## Ru (P63/mmc), interstitial H, most stable site, H next to 6 Ru
r2SCAN results
shortest hydrogen-ruthenium distance: 1.93 Å
distance from H to the nearest ideal Ru lattice site: 1.89 Å